Calculated properties

We ran DFT-LDA on CdI2-type ZrTe2 (uniaxial [1-100] strain of +1.5%) and found that its density of states within about 0.2 eV of the Fermi level is 0.318 states/eV per atom, its mean Fermi velocity is 4.204 10⁵ m/s, its energy relative to the unstrained cell is 1.460 meV/atom and its uniaxial stress, positive in tension is 1.111 GPa.

We ran HSE on Al3Rh4Ti in #123 and found that its density of states within about 0.2 eV of the Fermi level is 0.344 states/eV per atom.

When AlAg8 in #139 is calculated with WC, the density of states within about 0.2 eV of the Fermi level is 0.283 states/eV per atom.

When NbVP2 in #164 is calculated with HSEsol, the density of states within about 0.2 eV of the Fermi level is 0.364 states/eV per atom and the mean Fermi velocity is 3.337 10⁵ m/s.

We ran LAK on ordered Ag2PdGa0.5Al0.5 in #187 and found that its density of states within about 0.2 eV of the Fermi level is 0.365 states/eV per atom.

When Mo5Ti in #65 is calculated with optB86b-vdW, the density of states within about 0.2 eV of the Fermi level is 0.484 states/eV per atom.

When Cu6MoNb in #123 (keeping the NbMoAl6 lattice) is calculated with PBEsol+SOC, the density of states within about 0.2 eV of the Fermi level is 1.127 states/eV per atom, the largest spin moment on one atom is 1.306 μB and the largest orbital moment on one atom, in size is 0.015 μB.

We ran DFT-LDA on Bi2SnZn in #122 (uniaxial [001] strain of +0.75%) and found that its density of states within about 0.2 eV of the Fermi level is 0.117 states/eV per atom, its energy relative to the unstrained cell is 0.204 meV/atom and its uniaxial stress, positive in tension is 0.283 GPa.

When Ru2YGeSi in #107 is calculated with HSE, the density of states within about 0.2 eV of the Fermi level is 0.373 states/eV per atom.

When GeSe2 in #136 is calculated with WC+SOC, the density of states within about 0.2 eV of the Fermi level is 0.483 states/eV per atom.

When InNi2La in #166 is calculated with r²SCAN, the density of states within about 0.2 eV of the Fermi level is 0.715 states/eV per atom, the mean Fermi velocity is 4.088 10⁵ m/s, the Drude plasma energy (mean over directions) is 4.516 eV, the Drude plasma energy (in the basal plane) is 5.099 eV, the Drude plasma energy (along c) is 3.029 eV and the resistivity times mean free path, ρλ (mean over directions) is 12.23 10⁻¹⁶ Ω m².

We ran GGA-PBEsol on TaNbAu in P4/nmm (on the lattice of TaNbPd) and found that its density of states within about 0.2 eV of the Fermi level is 0.677 states/eV per atom, its Drude plasma energy (mean over directions) is 5.013 eV, its Drude plasma energy (in the basal plane) is 5.154 eV, its Drude plasma energy (along c) is 4.717 eV, its resistivity times mean free path, ρλ (mean over directions) is 10.30 10⁻¹⁶ Ω m² and its resistivity times mean free path, ρλ (in the basal plane) is 9.578 10⁻¹⁶ Ω m².

When Pd4Nb in #87 is calculated with DFT-LDA, the density of states within about 0.2 eV of the Fermi level is 0.799 states/eV per atom.

We ran r2SCAN+rVV10 on Ni6NbGe in #187 and found that its density of states within about 0.2 eV of the Fermi level is 0.415 states/eV per atom.

When Ag3GeS4 in I-42m is calculated with GGA-PBEsol, the density of states within about 0.2 eV of the Fermi level is 0.679 states/eV per atom, the shear modulus (Hill average) is 15.16 GPa, the Young's modulus (Hill average) is 42.39 GPa, the elastic constant C11 is 79.25 GPa, the elastic constant C12 is 66.06 GPa and the elastic constant C13 is 62.40 GPa.

When RuRh4Ga5 in P4/mmm is calculated with PBEsol+SOC, the density of states within about 0.2 eV of the Fermi level is 0.277 states/eV per atom.

We ran optB88-vdW on NbW2 in #63 and found that its density of states within about 0.2 eV of the Fermi level is 0.426 states/eV per atom.

When Cu4MgS3Te2 in #160 is calculated with GGA-PBEsol, the density of states within about 0.2 eV of the Fermi level is 0.707 states/eV per atom.

When TiTe4 in P4/mcc is calculated with HSE, the density of states within about 0.2 eV of the Fermi level is 0.135 states/eV per atom.

When Hf4N3O in #65 is calculated with HSE, the density of states within about 0.2 eV of the Fermi level is 0.281 states/eV per atom.

When LiAu3Hf2 in #99 (keeping the Hf2Au3Cu lattice) is calculated with r²SCAN, the density of states within about 0.2 eV of the Fermi level is 0.481 states/eV per atom, the Drude plasma energy (mean over directions) is 3.072 eV, the Drude plasma energy (in the basal plane) is 3.451 eV, the Drude plasma energy (along c) is 2.120 eV, the resistivity times mean free path, ρλ (mean over directions) is 25.78 10⁻¹⁶ Ω m² and the resistivity times mean free path, ρλ (in the basal plane) is 21.39 10⁻¹⁶ Ω m².

We ran rVV10 on Ti2ZrSe6 in #164 (under uniaxial strain of -3.6% in the [1-100] direction, other dimensions fixed) and found that its density of states within about 0.2 eV of the Fermi level is 0.293 states/eV per atom, its energy relative to the unstrained cell is 10.58 meV/atom and its uniaxial stress, positive in tension is -4.132 GPa.

When MoZrTiSi6 in #3 is calculated with r2SCAN+SOC, the density of states within about 0.2 eV of the Fermi level is 0.251 states/eV per atom.

When GaInHfY in #216 is calculated with PBEsol+SOC, the density of states within about 0.2 eV of the Fermi level is 0.997 states/eV per atom.

When TiAlSi in P-62m is calculated with AM05, the density of states within about 0.2 eV of the Fermi level is 0.825 states/eV per atom.

We ran HSE on InZnCuBa in #160 and found that its density of states within about 0.2 eV of the Fermi level is 0.619 states/eV per atom and its mean Fermi velocity is 4.704 10⁵ m/s.

We ran WC on VSi in #198 and found that its density of states within about 0.2 eV of the Fermi level is 0.494 states/eV per atom.

When Mo2Ti in #65 is calculated with HSE, the density of states within about 0.2 eV of the Fermi level is 0.819 states/eV per atom.

When Al2Cu2PtIrZr2 in #115 is calculated with TM, the density of states within about 0.2 eV of the Fermi level is 0.563 states/eV per atom.

When Co2ZnTi3 in #123 is calculated with BLYP, the density of states within about 0.2 eV of the Fermi level is 1.024 states/eV per atom.

We ran HSE on W3Mn in Cmmm and found that its density of states within about 0.2 eV of the Fermi level is 0.415 states/eV per atom, its spin polarisation near the Fermi level is 31.91 % and its largest spin moment on one atom is 3.969 μB.

We ran r²SCAN on SnZn2PdBa in #44 (2 GPa) and found that its density of states within about 0.2 eV of the Fermi level is 0.354 states/eV per atom.